* bare Ir(111) slab, reaction Ru(tmm)(CO)3 → C7H5O3Ru* + H* (by C-H scission; Ru(tmm)(CO)3 = tricarbonyl(trimethylenemethane)ruthenium) at a full inhibitor layer of aniline (bound by aniline → aniline*; 1.3 per nm²), less one molecule per cell,, 1.59 nm² surface unit cell: r²SCAN+rVV10 partial charge of the reacting Ir atom at the transition state from Bader analysis 0.06 e, partial charge of the reacting C atom at the transition state from Bader analysis -0.24 e, partial charge of the reacting H atom at the transition state from Bader analysis 0.02 e